Crystal & Space group & Theory & Result \\
\hline
2H-CuScO2 & P63/mmc & r2SCAN+rVV10 & work of adhesion to Ag(001) by r2SCAN+rVV10 0.84 J/m²; energy of the interface with Ag(001) by r2SCAN+rVV10 1.52 J/m²; wetting ratio with Ag(001) by r2SCAN+rVV10 0.33 \\
SrAl2O4 & P21 & r2SCAN+rVV10 & work of adhesion to Ag(001) by r2SCAN+rVV10 0.85 J/m²; wetting ratio with Ag(001) by r2SCAN+rVV10 0.33 \\